Calculated properties

Compound & Case & Functional & Remark & Result \\
\hline
gas-phase ligand exchange between NbI$_5$ and TiCl$_4$ to form NbClI$_4$ and TiCl$_3$I & - & r2SCAN-D4//ωB97X-D3(BJ) & not checked against measurements & enthalpy change of the reaction at 298 K -2.5 kJ/mol \\
Si(CH$_3$)$_3$(OCH$_3$) + CH$_3$OH → Si(CH$_3$)$_2$(OCH$_3$)$_2$ + CH$_4$ (gas-phase protonolysis) & - & r2SCAN-D4//ωB97X-D3(BJ) & - & enthalpy change of the reaction at 298 K -122.5 kJ/mol \\
gas-phase protonolysis SiH$_2$(N(CH$_3$)$_2$)(OCH$_3$) + CH$_3$OH → SiH(N(CH$_3$)$_2$)(OCH$_3$)$_2$ + H$_2$ & - & r2SCAN-D4//ωB97X-D3(BJ) & - & enthalpy change of the reaction at 298 K -115.3 kJ/mol \\
gas-phase abstraction from Sn(CH$_3$)$_4$ by atomic bromine to form Sn(CH$_2$)(CH$_3$)$_3$ and HBr & - & ωB97M-V//ωB97X-D3(BJ) & - & enthalpy change of the reaction at 298 K 71.6 kJ/mol; Gibbs free energy of reaction at 100 °C and 1 bar 50.0 kJ/mol; Gibbs free energy of reaction at 200 °C and 1 bar 44.1 kJ/mol; Gibbs free energy of reaction at 300 °C and 1 bar 38.2 kJ/mol; Gibbs free energy of reaction at 400 °C and 1 bar 32.3 kJ/mol \\
the gas-phase protolysis SnCl2 + H2O2 → Sn(OOH)Cl + HCl & - & CCSD(T)//ωB97X-D3(BJ) & - & enthalpy change of the reaction at 298 K 41.7 kJ/mol \\
the gas-phase ligand exchange TaH2Cl3 + AlH3 → TaH3Cl2 + AlH2Cl & - & PW6B95-D3(BJ)//ωB97X-D3(BJ) & not checked against measurements & enthalpy change of the reaction at 298 K -8.5 kJ/mol \\
the gas-phase ligand exchange NbI5 + Al(CH3)2Cl → NbClI4 + Al(CH3)2I & - & PW6B95-D3(BJ)//ωB97X-D3(BJ) & not checked against measurements & enthalpy change of the reaction at 298 K 9.4 kJ/mol \\
SiF$_3$CH$_3$ + HF → SiF$_4$ + CH$_4$ (gas-phase protonolysis) & - & r2SCAN-D4//ωB97X-D3(BJ) & - & enthalpy change of the reaction at 298 K -132.4 kJ/mol \\
gas-phase conversion of W(OH)₂Br₃ to W(OH)₃Br₂ via protonolysis by H₂O with release of HBr & - & ωB97M-V//ωB97X-D3(BJ) & this method missed its lab check on transition metals' reaction enthalpies; strong spin-orbit coupling is left out & enthalpy change of the reaction at 298 K 7.0 kJ/mol; Gibbs free energy of reaction at 100 °C and 1 bar 8.2 kJ/mol; Gibbs free energy of reaction at 200 °C and 1 bar 8.1 kJ/mol; Gibbs free energy of reaction at 300 °C and 1 bar 7.9 kJ/mol; Gibbs free energy of reaction at 400 °C and 1 bar 7.6 kJ/mol \\
gas-phase ligand exchange Zr(N(CH3)2)4 + Zn(C2H5)2 → Zr(N(CH3)2)3(C2H5) + Zn(N(CH3)2)(C2H5) & - & ωB97M-V//ωB97X-D3(BJ) & not checked against measurements & enthalpy change of the reaction at 298 K 70.5 kJ/mol; Gibbs free energy of reaction at 100 °C and 1 bar 66.0 kJ/mol; Gibbs free energy of reaction at 200 °C and 1 bar 64.2 kJ/mol; Gibbs free energy of reaction at 300 °C and 1 bar 62.3 kJ/mol; Gibbs free energy of reaction at 400 °C and 1 bar 60.3 kJ/mol \\
the gas-phase reaction MoO2Br2 + SiF(OSiH3)3 → MoO(OSi(OSiH3)3)Br2F & second reactant: a molecular model of a fluoride; surface modeled: silica & PBE0-D3(BJ)//ωB97X-D3(BJ) & not checked against measurements & enthalpy change of the reaction at 298 K -10.9 kJ/mol \\
gas-phase protolytic ligand exchange between Ti(CH$_3$)Cl$_3$ and CH$_3$CH(CH$_3$)OH forming Ti(CH$_3$CH(CH$_3$)O)Cl$_3$ and CH$_4$ & - & PW6B95-D3(BJ)//ωB97X-D3(BJ) & the same calculation in ωB97M-V missed its lab check on transition metals' reaction enthalpies & enthalpy change of the reaction at 298 K -184.6 kJ/mol \\
WO(NH$_2$)$_2$Cl$_2$ + NH$_3$ → WO(NH$_2$)$_3$Cl + HCl (gas-phase protonolysis) & - & r2SCAN-D4//ωB97X-D3(BJ) & the same calculation in ωB97M-V missed its lab check on transition metals' reaction enthalpies & enthalpy change of the reaction at 298 K 35.3 kJ/mol \\
the gas-phase protolysis ScBr3 + (CH3)2NNH2 → Sc(CH3N(CH3)NH)Br2 + HBr & - & r2SCAN-D4//ωB97X-D3(BJ) & the same calculation in ωB97M-V missed its lab check on transition metals' reaction enthalpies & enthalpy change of the reaction at 298 K 10.9 kJ/mol \\
abstraction reaction Cu(dmap)2(g) + H(g) → Cu(CH$_3$N(CH$_3$)CH$_2$CH(CH$_2$)O)(dmap)(g) + H$_2$(g) & dmap: 1-dimethylamino-2-propoxide & PBE0-D3(BJ)//ωB97X-D3(BJ) & the same calculation in ωB97M-V missed its lab check on transition metals' reaction enthalpies; a species has a lower, rearranged form & enthalpy change of the reaction at 298 K -13.2 kJ/mol \\
the gas-phase insertion MoF5 + SiF2 → Mo(SiF3)F4 & - & ωB97M-V//ωB97X-D3(BJ) & this method missed its lab check on transition metals' reaction enthalpies & enthalpy change of the reaction at 298 K -182.2 kJ/mol; Gibbs free energy of reaction at 100 °C and 1 bar -118.9 kJ/mol; Gibbs free energy of reaction at 200 °C and 1 bar -101.5 kJ/mol; Gibbs free energy of reaction at 300 °C and 1 bar -84.1 kJ/mol; Gibbs free energy of reaction at 400 °C and 1 bar -66.9 kJ/mol \\
the gas-phase protolysis Rh(acac)(cod) + (CH3)3CNH2 → Rh((CH3)3CNH)(cod) + Hacac & Hacac: acetylacetone (enol), acac: acetylacetonate, cod: 1,5-cyclooctadiene & PBE0-D3(BJ)//ωB97X-D3(BJ) & the same calculation in ωB97M-V missed its lab check on transition metals' reaction enthalpies & enthalpy change of the reaction at 298 K 143.2 kJ/mol \\
gas-phase reaction HfCpCl3 + Si(NH2)(OSiH3)3 → Hf(NHSi(OSiH3)3)CpCl2 + HCl & second reactant: a molecular model of an amino group on oxide; surface modeled: silicon oxynitride & PBE0-D3(BJ)//ωB97X-D3(BJ) & not checked against measurements; the new group bends back onto the metal, which a surface may not allow & enthalpy change of the reaction at 298 K 49.5 kJ/mol \\
the gas-phase ligand exchange Rh(CH2CHCH2)3 + GeH4 → RhH(CH2CHCH2)2 + GeH3CH2CHCH2 & - & r2SCAN-D4//ωB97X-D3(BJ) & not checked against measurements & enthalpy change of the reaction at 298 K 40.8 kJ/mol \\
gas-phase oxidative addition Ru(dmbd)(CO)2 + CH3OH → RuH(CH3O)(dmbd)(CO)2 & dmbd: 2,3-dimethylbutadiene & PBE0-D3(BJ)//ωB97X-D3(BJ) & the same calculation in ωB97M-V missed its lab check on transition metals' reaction enthalpies; a species has a lower, rearranged form & enthalpy change of the reaction at 298 K 13.0 kJ/mol \\
gas-phase abstraction Ru(C2H5)Cp(CO)2 + Cl → Ru(CH3CH)Cp(CO)2 + HCl & - & ωB97M-V//ωB97X-D3(BJ) & this method missed its lab check on transition metals' reaction enthalpies & enthalpy change of the reaction at 298 K -27.2 kJ/mol; Gibbs free energy of reaction at 100 °C and 1 bar -40.4 kJ/mol; Gibbs free energy of reaction at 200 °C and 1 bar -43.9 kJ/mol; Gibbs free energy of reaction at 300 °C and 1 bar -47.4 kJ/mol; Gibbs free energy of reaction at 400 °C and 1 bar -50.9 kJ/mol \\
gas-phase abstraction TaH3Cp2 + O → TaH2Cp2 + OH & - & PBE0-D3(BJ)//ωB97X-D3(BJ) & the same calculation in ωB97M-V missed its lab check on transition metals' reaction enthalpies; strong spin-orbit coupling is left out & enthalpy change of the reaction at 298 K -167.4 kJ/mol \\
SiBr$_2$(OCH$_3$)$_2$ + CH$_3$OH → SiBr(OCH$_3$)$_3$ + HBr (gas-phase protonolysis) & - & PBE0-D3(BJ)//ωB97X-D3(BJ) & - & enthalpy change of the reaction at 298 K -21.9 kJ/mol \\
gas-phase ligand exchange between MoO$_2$F$_2$ and BCl$_3$ to form MoO$_2$ClF and BCl$_2$F & - & PBE0-D3(BJ)//ωB97X-D3(BJ) & not checked against measurements & enthalpy change of the reaction at 298 K -60.0 kJ/mol \\
gas-phase oxidative addition MoHCp(CO)2 + SiH2Cl2 → MoH(SiH2Cl)CpCl(CO)2 & - & r2SCAN-D4//ωB97X-D3(BJ) & the same calculation in ωB97M-V missed its lab check on transition metals' reaction enthalpies & enthalpy change of the reaction at 298 K -103.3 kJ/mol \\
gas-phase protolysis Sc(acac)3 + HCl → Sc(acac)2Cl + Hacac & Hacac: acetylacetone (enol), acac: acetylacetonate & ωB97M-V//ωB97X-D3(BJ) & this method missed its lab check on transition metals' reaction enthalpies & enthalpy change of the reaction at 298 K 31.1 kJ/mol; Gibbs free energy of reaction at 100 °C and 1 bar 14.8 kJ/mol; Gibbs free energy of reaction at 200 °C and 1 bar 10.2 kJ/mol; Gibbs free energy of reaction at 300 °C and 1 bar 5.9 kJ/mol; Gibbs free energy of reaction at 400 °C and 1 bar 1.6 kJ/mol \\
the gas-phase protolysis GeCl(OH)3 + H2O → Ge(OH)4 + HCl & - & PW6B95-D3(BJ)//ωB97X-D3(BJ) & - & enthalpy change of the reaction at 298 K 26.4 kJ/mol \\
the gas-phase ligand exchange MoCl4 + GeH4 → MoHCl3 + GeH3Cl & - & CCSD(T)//ωB97X-D3(BJ) & not checked against measurements & enthalpy change of the reaction at 298 K 38.0 kJ/mol \\
the gas-phase protolysis SiF(OH)3 + H2O → Si(OH)4 + HF & - & PBE0-D3(BJ)//ωB97X-D3(BJ) & - & enthalpy change of the reaction at 298 K 37.3 kJ/mol \\
gas-phase ligand exchange between WOF$_4$ and Al(C$_2$H$_5$)$_3$ to form WO(C$_2$H$_5$)F$_3$ and Al(C$_2$H$_5$)$_2$F & - & CCSD(T)//ωB97X-D3(BJ) & not checked against measurements & enthalpy change of the reaction at 298 K -84.0 kJ/mol \\
gas-phase protolysis Co(tmeda)Cl2 + HN(CH3)2 → Co(N(CH3)2)(tmeda)Cl + HCl & tmeda: tetramethylethylenediamine & PBE0-D3(BJ)//ωB97X-D3(BJ) & the same calculation in ωB97M-V missed its lab check on transition metals' reaction enthalpies & enthalpy change of the reaction at 298 K 132.6 kJ/mol \\
Rh(OH)Cl$_2$ + H$_2$O → Rh(OH)$_2$Cl + HCl (gas-phase protonolysis) & - & ωB97M-V//ωB97X-D3(BJ) & this method missed its lab check on transition metals' reaction enthalpies; a ground state's spin is unsure & enthalpy change of the reaction at 298 K 39.6 kJ/mol; Gibbs free energy of reaction at 100 °C and 1 bar 43.9 kJ/mol; Gibbs free energy of reaction at 200 °C and 1 bar 44.7 kJ/mol; Gibbs free energy of reaction at 300 °C and 1 bar 45.4 kJ/mol; Gibbs free energy of reaction at 400 °C and 1 bar 46.0 kJ/mol \\